Crystal & Space group & System & Functional & Remark & Result \\
\hline
orthorhombic Fe2ReIn & Cmcm & - & r2SCAN meta-GGA & - & volume 16 A^3/atom \\
KSr2VO5 & I4/mcm & - & r2SCAN meta-GGA & - & calculated band gap 1.9 eV \\
hexagonal NaPt2Cu3 (10-10) & P6/mmm & - & r2SCAN meta-GGA & on the NaCu side of (10−10), O next to Cu and Na, H to Cu and Pt & r2SCAN dissociative adsorption energy of H2O (adjacent fragments) -1.34 eV \\
monoclinic CaCo3As8O16 & P2/m & - & r²SCAN+U & - & formation energy per atom -1.5 eV/atom \\
cubic CoNi3Al4 & Im-3m & - & r2SCAN meta-GGA & - & max. atomic moment 1.21 μ_B; Js 0.19 T; abs(P(EF)) 16 %; FM stabilisation energy against the most favourable competing order 10 meV per magnetic atom \\
Pt3GeBi5 & P31m & - & r²SCAN+rVV10 & - & magnetic moment 0.0 Bohr magnetons per atom \\
Ti4Co7Ge & P-3m1 & - & r2SCAN meta-GGA & - & max. atomic moment 1.63 μ_B; Js 0.00 T; abs(P(EF)) 0.00 % \\
monoclinic Hf3PbC2Bi & P2/m & - & r2SCAN meta-GGA & - & volume 20 A^3/atom \\
triclinic Sr4SnN4 & P-1 & - & r2SCAN meta-GGA & - & volume 19 A^3/atom \\
Zn2InCl5 & Fd-3m & - & r²SCAN+rVV10 & - & magnetic moment 0.0 Bohr magnetons per atom \\
orthorhombic La5RhSn4 (041) & Cmcm & - & r2SCAN meta-GGA & - & E_surf 0.7 J m-2 \\
tetragonal Mn9Ge & P4/m & - & r2SCAN meta-GGA & - & modulus of elasticity in shear 55 GPa; E 134 GPa \\
cubic Ba2Sr2As3 & I213 & - & r2SCAN meta-GGA & - & magnetic moment 0.0 Bohr magnetons per atom \\
cubic Cu6Sn4Si6P12S & I-43m & - & r²SCAN+rVV10 & - & volume 18 A^3/atom \\
orthorhombic Cs2AgNbTe4 & Fddd & neutral missing silver atom & r²SCAN+rVV10 & - & change in total cell magnetization due to one vacancy 0.00 μ_B \\
rhombohedral KScZr2O2N2 & R3m & - & r2SCAN meta-GGA & - & volume 13 A^3/atom \\